{"formula": "Al(CH₃)₂ adsorbed on Al/Ni-terminated NiAl(110) precovered with 3.0 Me-amd per nm²", "case": "1.64 nm² cell, Me-amd: N,N'-dimethylacetamidinate", "xc": "rev-vdW-DF2", "d_min(Al–Ni), adsorbate Al to surface Ni [Å]": 2.42, "shortest adsorbate-surface Al-Al bond length [Å]": 2.92, "d_max(Al-C) within the adsorbate [Å]": 2.02, "d_max(C-H) within the adsorbate [Å]": 1.11}